CaMg2As2O8 (P-3) by HSE06 hybrid DFT => calculated minimum direct band gap 5.698 eV, GH 28.59 GPa, Hill-averaged Young's modulus 76.64 GPa, C11 133.5 GPa, C12 61.63 GPa, C13 54.05 GPa
SrNiGa3 (I4mm) by HSE06 hybrid DFT => average volume per atom 19.3 Å3/atom
CdHg3Se4 (R3m), at 0.5 GPa by r2SCAN meta-GGA => average volume per atom 29.1 Å3/atom
TiW3 (P4/mmm) by DFT-LDA => DOS within ~0.2 eV of EF 0.698 states/eV per atom, avg. Fermi velocity vF 5.954 10⁵ m/s